DFT results

compound & case & theory & ECN of Sr & average bond distance of Sr to its bonded neighbors [Å] & ECN of Hf & average bond distance of Hf to its bonded neighbors [Å] & ECN of Zr & average bond distance of Zr to its bonded neighbors [Å] \\
\hline
m-phase Hf0.5Zr0.5O2 (P21/c) containing strontium at 3.12% and tungsten at 3.12% of all cations & no applied stress, one SQS realization with cell contents Hf15Zr15SrWO64 & r2SCAN+rVV10 & 6.8 & 2.369 & 6.7 & 2.128 & 6.7 & 2.140 \\